First-principles data

| Formula | Case | Theory | Remark | Result |
|---|---|---|---|---|
| bare TiN(100) | Mo(CO)6 adsorbed on a full inhibitor layer of N,N-dimethylaniline (bound by PhNMe2 → C8H10N* + ½ H2; 2.2 per nm²), less one molecule per cell,, 1.78 nm² cell | r²SCAN+rVV10 | its electronic state is in doubt | shortest distance from the molecule's O to the surface's Ti 2.11 angstrom; shortest distance from the molecule's C to the surface's Ti 2.14 angstrom; height of the precursor Mo atom above the topmost heavy atom of the undisturbed layer -1.2 angstrom; Bader net charge of the adsorbate -1.29 e |
| bare Ru(0001) surface | bis(cyclopentadienyl)dimethylhafnium adsorbed on a full inhibitor layer of butanal (bound by butanal → C4H7O* + ½ H2; 3.8 per nm²), less one molecule per cell,, cell footprint 1.57 nm² | transition-state theory on rev-vdW-DF2//r²SCAN+rVV10 | not checked against measurements; the inhibitors move aside, over an unknown barrier; with estimated vibrations | Arrhenius activation energy E$_a$,des for desorption of the intact molecule, T = 250 °C 0.66 eV; lg(k$_{des}$/s⁻¹), molecular desorption, T = 150 °C 9.9; lg(k$_{des}$/s⁻¹), molecular desorption, T = 250 °C 11.4; lg(k$_{des}$/s⁻¹), molecular desorption, T = 350 °C 12.4 |
| hydroxylated m-HfO$_2$(-111) (2.3 terminal OH/nm², 2.3 bridging OH/nm²) | butanethiol adsorbed, cell footprint 1.31 nm² | transition-state theory on ωB97M-V//r²SCAN+rVV10 | not checked against measurements | Arrhenius activation energy E$_a$,des for desorption of the intact molecule, T = 250 °C 1.17 eV; lg(k$_{des}$/s⁻¹), molecular desorption, T = 150 °C 4.1; lg(k$_{des}$/s⁻¹), molecular desorption, T = 250 °C 6.8; lg(k$_{des}$/s⁻¹), molecular desorption, T = 350 °C 8.5; lg(k$_{des}$/s⁻¹), molecular desorption, T = 450 °C 9.8 |
| bare W(110) surface | reaction AlMe2(OiPr) → AlMe(OiPr)* + Me* (AlMe2(OiPr) = isopropoxodimethylaluminium) at a full inhibitor layer of butanethiol (bound by BuSH → C4H9S* + ½ H2; 6.1 per nm²), less one molecule per cell,, cell footprint 1.48 nm² | r²SCAN+rVV10 | not checked against measurements; from a constrained structure, not a true saddle; the inhibitors move aside, over an unknown barrier; the reference layer relaxed to a lower form; the top may be a constrained point on the way into the layer | transition-state energy relative to the separated reactants 0.11 eV; transition-state destabilization by the inhibitor (positive if raised), inhibited minus uninhibited surface at their respective best sites 3.09 eV |